Computed values

Ca2Pt2Cd in Immm, #71 by RPBE + Boltzmann transport (remark: the same calculation in r2SCAN missed its lab check) → a-axis electron mean free path at 295 K, ρλ/ρ_ph 13.6 nm, EMFP at 295 K, ∥ b (ρλ product / phonon-limited resistivity) 14.5 nm, EMFP at 295 K, ∥ c (ρλ product / phonon-limited resistivity) 16.0 nm, current-weighted average electronic mean free path in the a direction at 295 K 14.6 nm, electron mean free path along [010], weighted by contribution to the current, at 295 K 15.4 nm, current-weighted electron MFP along c at 295 K 17.3 nm
D1a WNi4 by r2SCAN + Boltzmann transport (remark: this method missed its lab check) → a-axis electron mean free path at 295 K, ρλ/ρ_ph 4.57 nm, EMFP at 295 K, ∥ c (ρλ product / phonon-limited resistivity) 4.81 nm, current-weighted average electronic mean free path in the a direction at 295 K 5.22 nm, current-weighted electron MFP along c at 295 K 5.40 nm